Calculated properties

At the r²SCAN+U level, MgNiCoF6 [P-31c] shows a Mg c-axis RMS displacement at 298 K of 0.088 Å, an rms displacement of Mg perpendicular to c at 298 K of 0.074 Å, a Ni c-axis RMS displacement at 298 K of 0.070 Å, an rms displacement of Ni perpendicular to c at 298 K of 0.071 Å, a Co c-axis RMS displacement at 298 K of 0.093 Å and an rms displacement of Co perpendicular to c at 298 K of 0.071 Å. At the DFT-HSE06 level, BaAgNbSe4 [P21/m] shows an ε_inf of 6.26, an index of refraction (n) of 2.50, a double refraction of 0.168, an electronic zero-frequency reflectivity R(0) of 0.184 and an electronic dipole polarizability of 30.4 Å³ per formula unit. At the HSE06 + SOC level, LaIrGe3 [I4mm] shows a ratio of a-axis electrical conductivity to relaxation time at 300 K without doping of 280 ×10¹⁸ per Ω m s, a ratio of a-axis electrical conductivity to relaxation time at 600 K without doping of 280 ×10¹⁸ per Ω m s, a ratio of a-axis electrical conductivity to relaxation time at 900 K without doping of 280 ×10¹⁸ per Ω m s, an undoped conductivity σ along lattice vector c divided by scattering time τ at 300 K of 340 ×10¹⁸ per Ω m s, an undoped conductivity σ along lattice vector c divided by scattering time τ at 600 K of 340 ×10¹⁸ per Ω m s and an undoped conductivity σ along lattice vector c divided by scattering time τ at 900 K of 340 ×10¹⁸ per Ω m s. According to DFT-r2SCAN, KMg(NH)(NH2) [Pnma] has a highest longitudinal-optic (LO) polar mode frequency of 3511 cm-1.